DFT results

AgTiHf (I4mm, #107) by PBEsol -> DOS within ~0.2 eV of EF 0.504 states/eV per atom, average band velocity magnitude at EF 4.028 10⁵ m/s, polycrystalline shear modulus in the Voigt-Reuss-Hill approximation 52.52 GPa, E_VRH 138.2 GPa, second-order elastic constant C11 198.1 GPa, second-order elastic constant C12 67.58 GPa
Sn9Si7 (Cmm2, #35) by PET-OMAD-S (machine-learned potential) -> formation energy from the elements 0.12 eV atom⁻¹